Calculated properties

1. amorphous phase of InGaZnO4 (3 K/ps quench), O atom (bonded to 1 In, 1 Ga and 1 Zn; 3.06 Å from the defect) at interstitial H (charge -1; as a hydroxyl; nearest metals Zn at 2.3 Å, Ga at 2.3 Å, In at 2.5 Å, Ga at 2.8 Å and In at 2.8 Å): HSE06 on r2SCAN geometries (remark: such values missed their lab check; a learned potential made the glass; it may ionize in a larger cell; metals trap two of the electrons, and in HSE06 such forms are almost never as stable as charge +1) ¹⁷O quadrupole coupling constant (C_Q) 5.64 MHz